{"formula": "Y6AsSb5", "sg": "C2/m", "xc": "PBEsol", "volume [Å³/atom]": 27.8}
{"formula": "CuAl2-type Cr2B(101)", "case": "d_slab = 11.4 Å", "observed": "Cr2B (phase not stated): work function 2.58 eV (298 K)", "xc": "PBEsol", "work function [eV]": 4.36}
{"formula": "ScCr6Ge6", "sg": "P6/mmm", "case": "(10-11) surface, 11.5 Å film", "xc": "r2SCAN", "remark": "doubtful: the cells may be in different spin or electronic states, so their differences needn't come from the stated change", "density of states within about 0.2 eV of the Fermi level [states/eV per atom]": 0.722}
{"formula": "Mg8Bi(100)", "sg": "I4/mmm", "case": "d_slab = 9.7 Å", "xc": "PBEsol", "surface energy [J/m2]": 0.74}